First-principles data

We ran r²SCAN on Cu<sub>14</sub>AuGe in Amm2 and found that its volume is 12.1 Å3/atom. When Ba5Zn2 in C2/c is calculated with r²SCAN, the volume is 47.8 Å3/atom. We ran r2SCAN+rVV10 on zinc perrhenate in P-3m1 and found that its volume is 15.4 Å3/atom. When Rb<sub>2</sub>Pb<sub>2</sub>Ge<sub>2</sub>O<sub>7</sub> in P-3m1 is calculated with r²SCAN, the volume is 18.6 Å3/atom. We ran r2SCAN+rVV10 on Tl<sub>3</sub>CuTe<sub>2</sub>Se<sub>6</sub> in C2/m and found that its volume is 26.1 Å3/atom. When CoFe<sub>2</sub>Se<sub>4</sub> in Cm is calculated with r²SCAN, the volume is 17.9 Å3/atom. When VFeAu in I4mm is calculated with r²SCAN, the volume is 14.6 Å3/atom. We ran r²SCAN on MgWPt<sub>6</sub> in P4/mmm and found that its volume is 15.2 Å3/atom. When Y<sub>4</sub>In<sub>3</sub>Te<sub>8</sub> in C2/m is calculated with r2SCAN+rVV10, the volume is 32.8 Å3/atom. When Ba5AuIn4 in P4/mmm is calculated with r²SCAN, the volume is 37.2 Å3/atom. We ran r²SCAN on HfZr<sub>2</sub>Ni<sub>4</sub>Bi<sub>2</sub>Sb<sub>2</sub> in I-42m and found that its volume is 20.7 Å3/atom. We ran r2SCAN+U on Fe<sub>4</sub>B<sub>6</sub>O<sub>12</sub>S in Cm and found that its volume is 10.0 Å3/atom. When Ba<sub>2</sub>Au<sub>3</sub>Zn<sub>4</sub>In in P-4m2 is calculated with r²SCAN, the volume is 23.2 Å3/atom. We ran r²SCAN on CrMnIr<sub>2</sub> in P4/mmm and found that its volume is 13.6 Å3/atom. We ran r²SCAN on Tm-124 (Ba2TmCu4O8) and found that its volume is 13.3 Å3/atom. When Zr<sub>2</sub>TiNi<sub>2</sub>Pd<sub>2</sub>As<sub>4</sub> in Pm is calculated with r²SCAN, the volume is 16.6 Å3/atom.